Calculated properties

Crystal; Space group; Method; Remark; Volume per atom [Å³/atom]
pyrite-type MgSe2; Pa-3; PBEsol; -; 22.1
Ir3Fe; #139; SevenNet-l3i5 (machine-learned potential); -; 13.7
Ir4Fe; #87; PET-OMat-S (machine-learned potential); not the ground state; 13.8
Zn2Cd3Te5; #160; PBEsol; -; 31.6